First-principles data

Q: What does LDA give for rhombohedral Ta₂Mn₃Si [R3̄m, no. 166]?
A: The net magnetic moment μ is 0.42 μB per atom.

Task: estimate the PBEsol result for orthorhombic CeBr₂I [Cmcm, no. 63] (at the lattice parameters of AcBr₂I).
Answer: net magnetic moment μ 0.25 μB per atom

Q: What does LDA give for L12 Fe₃Ga?
A: The net magnetic moment μ is 1.66 μB per atom.

Q: What does r2SCAN+SOC give for monoclinic Na₃Eu₂BiS₆ [C2/m, no. 12]?
A: The net magnetic moment μ is 1.00 μB per atom.

Task: estimate the SOGGA result for trigonal BaCoAsO₆ [P312, no. 149] (at the lattice parameters of BaRhAsO₆).
Answer: net magnetic moment μ 0.22 μB per atom

Q: What does rev-vdW-DF2 give for Sc5FeSe6 [P-31m] (on the lattice of Sc5FeTe6)?
A: The net magnetic moment μ is 0.24 μB per atom.

Task: estimate the LDA result for trigonal Au₂CrO₂ [P3̄m1, no. 164] (-0.5% isotropic strain within the (0001) plane) (remark: doubtful: the k-mesh, or the interpolation on it, may be too coarse).
Answer: net magnetic moment μ 0.54 μB per atom

Q: What does HSE06 give for triclinic MnIn₂S₂Se₂ [P1, no. 1] (at the lattice parameters of MnGa₂S₂Se₂)?
A: The net magnetic moment μ is 0.71 μB per atom.